DFT results

[optB86b-vdW] gamma-CuI (F-43m): ΔH_f = -0.11 eV/atom [experiment: formation enthalpy -67.8 kJ/mol (marshite, 298 K)]